SrMnTeO6 [#149] was studied in r2SCAN+rVV10, where its theoretical band gap Eg equals 2.29 eV.
NbCr3C4 [Pm-3m] was studied in SCAN+rVV10, where its theoretical band gap Eg equals 0.00 eV.
Within DFT-HSE06, WCo7 [#225] (under biaxial strain of +1% in the (001) plane) is found to have a theoretical band gap Eg of 0.00 eV.
Au2GaSe3 [#9] was studied in DFT-PBEsol, where its theoretical band gap Eg equals 0.00 eV.
SrCa2NP [#123] was studied in DFT-HSE06, where its theoretical band gap Eg equals 1.17 eV.
Within DFT (LDA), VCu5 [Cmmm] (on the lattice of VIr5) is found to have a theoretical band gap Eg of 0.00 eV.
K2LiScBr6 [I4/m] (-0.75% biaxial strain in the (001) plane) was studied in DFT-HSE06, where its theoretical band gap Eg equals 4.60 eV.
Within DFT-PBEsol, Y3Ni4Zn2 [C2/m] is found to have a theoretical band gap Eg of 0.00 eV.
Ta2MoSi5C8 [#160] was studied in DFT-PBEsol, where its theoretical band gap Eg equals 0.00 eV.
BaLaAl2O6 [#123] was studied in MS-B86bl, where its theoretical band gap Eg equals 0.00 eV.
Co4ZnGa3 [#123] was studied in DFT-r2SCAN, where its theoretical band gap Eg equals 0.00 eV.
Bi2TlS4Cl [C2/m] (at 1.5 GPa) was studied in mBEEF, where its theoretical band gap Eg equals 1.33 eV.
In4Ga2Se5S [#156] (-2.4% axial strain in the [1-100] direction) was studied in B3PW91, where its theoretical band gap Eg equals 1.72 eV.
Within PBE0, CrGeF4 [#15] (remark: not the ground state) is found to have a theoretical band gap Eg of 3.77 eV.
Within LDA (VWN), In2Bi2Se5 [#164] is found to have a theoretical band gap Eg of 0.00 eV.
YLu2Sc3Pd6 [#71] (+1% axial strain in the [001] direction) was studied in HISS, where its theoretical band gap Eg equals 0.00 eV.
K2CdCl4 [C2/m] was studied in DFT-HSE06, where its theoretical band gap Eg equals 5.08 eV.
Cd2HgS2Te [Imm2] was studied in DFT-HSE06, where its theoretical band gap Eg equals 0.95 eV.
Within DFT-PBEsol, Y4HfRh5 [#123] (+1% axial strain in the [001] direction) is found to have a theoretical band gap Eg of 0.00 eV.
Within DFT-r2SCAN, HfZrTiO6 [#156] is found to have a theoretical band gap Eg of 2.30 eV.
Within vdW-DF-cx, BaLuP2O8 [P-3m1] is found to have a theoretical band gap Eg of 0.00 eV.
Hf2Ti7C6 [#1] was studied in DFT-HSE06, where its theoretical band gap Eg equals 0.00 eV.
Rb3NaAg2Bi2 [#6] was studied in DFT-PBEsol, where its theoretical band gap Eg equals 0.63 eV.
Ge4SOTe2 [Fmm2] was studied in DFT (LDA), where its theoretical band gap Eg equals 0.39 eV.
Within DFT (LDA), Cu3Tl2SeS [#160] is found to have a theoretical band gap Eg of 0.00 eV.
Ta2Mo3 [#139] was studied in mBEEF, where its theoretical band gap Eg equals 0.00 eV.
Within DFT-HSE06, SrCa2In2As4 [P1] (P1 order) is found to have a theoretical band gap Eg of 0.88 eV.
Within GW (G₀W₀@r2SCAN), C4H5NO4S [P-1] (+1% biaxial strain in the (100) plane) is found to have a theoretical band gap Eg of 6.57 eV.
Within PBEsol+D3(BJ), Ag2CdSiS2Se2 [#5] is found to have a theoretical band gap Eg of 0.55 eV.
Within rMS-RPBEl, Ta2Co [I4/mcm] is found to have a theoretical band gap Eg of 0.00 eV. In experiments on it, the band gap is 0 eV (C16, a metal, no gap).
Ho2CN2O2 [#164] (under 10 GPa pressure) was studied in DFT-HSE06 (remark: doubtful: the cells may be in different spin or electronic states, so their differences needn't come from the stated change), where its theoretical band gap Eg equals 5.03 eV.
TiMnO3 [R3c] (at 7.5 GPa) was studied in DFT-HSE06, where its theoretical band gap Eg equals 3.00 eV.